tetragonal Al₃AgNi₂ (space group P4/mmm, No. 123), neutral Ni on the Ag site, 24-site supercell, all Δμ = 0 relative to the elemental phases | r2SCAN | ΔE_f -0.57 eV
Zr4N (space group Pm-3m), neutral Zr vacancy (12-fold site), 40-atom cell | vdW-DF3-opt2 | density of electronic states g(E) within roughly 0.4 eV on either side of the Fermi level 0.854 states/eV per atom
tetragonal AgPt₄ (space group I4/m, No. 87), (100) slab, 9.4 Å thin film | r²SCAN+rVV10 | E_surf 2.38 J/m2
triclinic Al₅GaGeBN₈ (space group P1, No. 1), close dopant pair | rSCAN (remark: doubtful: it includes the strain energy of another functional's geometry) | pair interaction energy (negative = attractive) -1.015 eV
monoclinic SnInI₃ (space group C2/m, No. 12), (001) slab, 11.6 Å thin film | HSE06 | calculated smallest direct gap 2.265 eV
hexagonal Ga₄Au₆SrBa (space group P6/mmm, No. 191) | HSE06 (remark: doubtful: it includes the strain energy of another functional's geometry) | ΔH_f -0.46 eV atom⁻¹
cubic Ga₂La₆NO (space group Fm3̄m, No. 225), neutral vacant Ga site, 30 atoms/cell | PBEsol | density of electronic states g(E) within roughly 0.4 eV on either side of the Fermi level 0.753 states/eV per atom
rhombohedral AlZnCuCa (space group R3m, No. 160), neutral vacant Al site, 32-site supercell, all Δμ = 0 relative to the elemental phases | HSE06 (remark: doubtful: it includes the strain energy of another functional's geometry) | ΔE_f 1.64 eV
monoclinic AlIn₅As₂P₂Sb₂ (space group Pm, No. 6) | SG4 | ΔH_f -0.09 eV atom⁻¹
InGaAl3N5 (space group Cm) | vdW-DF2 | calculated largest gap near E_F 2.055 eV | calculated energy of the lowest unoccupied state relative to the highest occupied state 2.055 eV
tetragonal Nb₄N₃, Cl-for-N substitution (site 1 of 2), 1/15 substitution | SevenNet-0 (machine-learned potential) | substitution energy 2.64 eV
tetragonal CoTe (space group P4/nmm, No. 129), Br-for-Te substitution, 1/16 substitution | LDA | density of electronic states g(E) within roughly 0.4 eV on either side of the Fermi level 1.029 states/eV per atom
rhombohedral Ti₃S₂SeTe₃ (space group R3, No. 146) | r²SCAN+D3(BJ) | a 6.245 Å | c-axis length 18.90 Å | crystal density 5.224 g cm⁻³ | average nearest-neighbour interatomic distance 2.538 Å | mean nearest-neighbour (NN) distance of titanium for a coordination number of 6 2.614 Å
SrYF5 (space group C2/c), Ti substituting for Y, 1 in 4 | HSE12s | calculated energy of the lowest unoccupied state relative to the highest occupied state 4.914 eV | total magnetic moment per cell 1 μ_B | highest spin moment of any atom 0.833 μ_B
orthorhombic PuSb₂ (space group Cmce, No. 64), (110) slab, 6.5 Å thin film | optPBE-vdW | magnetic moment 1.66 Bohr magnetons per atom
Hf2Mo2C3 (space group C2/m), (110) surface, 9.0 Å film | r2SCAN | density of electronic states g(E) within roughly 0.2 eV on either side of the Fermi level 0.418 states/eV per atom
tetragonal Sn₄PdPt (space group P4/mmm, No. 123) | HSEsol | density of electronic states g(E) within roughly 0.4 eV on either side of the Fermi level 0.304 states/eV per atom
tetragonal Ga₄Rh₅Ta (space group P4/mmm, No. 123), neutral vacant Rh site (14-fold site), 40 atoms/cell | v2-sregTM | density of electronic states g(E) within roughly 0.4 eV on either side of the Fermi level 0.394 states/eV per atom
V5W2Cr (space group I4/mmm) | PBEsol | K_0 236 GPa
trigonal SnZr₄Se₅Te₅ (space group P3m1, No. 156) | rVV10 | density of electronic states g(E) within roughly 0.4 eV on either side of the Fermi level 0.336 states/eV per atom
SrRh2SiAs (space group I4mm), neutral H interstitial, 25-atom cell, from the pure elements | r²SCAN+SOC (remark: doubtful: it includes the strain energy of another functional's geometry) | ΔE_f 0.54 eV
α-RbN₃, Sr-for-Rb substitution, 1/8 substitution | HSE06 | calculated largest gap near E_F 4.952 eV | calculated energy of the lowest unoccupied state relative to the highest occupied state 0.000 eV
orthorhombic Sr₂OI₂ (space group Ibam, No. 72), Te-for-I substitution, 1/12 substitution | r²SCAN+rVV10 (remark: doubtful: it includes the strain energy of another functional's geometry) | substitution energy 2.38 eV
trigonal MnTiBa₂Se₆ (space group P3̄m1, No. 164), (101̄0) slab, 12.0 Å thin film | PBEsol (remark: not the ground state) | work function 4.08 eV
β-MoGe₂, Mn-for-Ge substitution, doped with 25% manganese | PBEsol | a 3.263 Å | c-axis length 8.243 Å | avg. dopant–NN distance (10 neighbors) 2.693 Å | atomic volume change ΔΩ/Ω_0 -1.357 %
SrAg2In5 (space group Immm) | BEEF-vdW (remark: doubtful: it includes the strain energy of another functional's geometry) | ΔH_f -0.14 eV atom⁻¹
In2Ga2P3As (space group Amm2), neutral Ga vacancy (next to 4 P), 32-atom cell, from the pure elements | MACE-MPA-0 (machine-learned potential) | ΔE_f 2.80 eV
tetragonal AuRh₂Zr₂ (space group P4/mbm, No. 127), (100) slab, 3.7 Å thin film | r2SCAN | density of electronic states g(E) within roughly 0.2 eV on either side of the Fermi level 1.264 states/eV per atom
rhombohedral HgCdS₂ (space group R3m, No. 160) | r2SCAN | volume per atom 25.8 Å3/atom
monoclinic IrZr₂P (space group P2₁/m, No. 11), (001) slab, 21.2 Å thin film | BEEF-vdW | density of electronic states g(E) within roughly 0.2 eV on either side of the Fermi level 0.777 states/eV per atom
tetragonal AuSrAs (space group I4₁md, No. 109), (110) slab, 6.2 Å thin film | HSE03 | calculated smallest direct gap 0.840 eV
tetragonal SnBaO₃ (space group P4/mmm, No. 123), In-for-Sn substitution, 25% In-doped, under -3% (001) epitaxial strain | PBEsol0 (remark: doubtful: the k-mesh, or the interpolation on it, may be too coarse) | calculated largest gap near E_F 3.659 eV; vs measured: undoped SnBaO3 (perovskite, Pm-3m): band gap 3.1 eV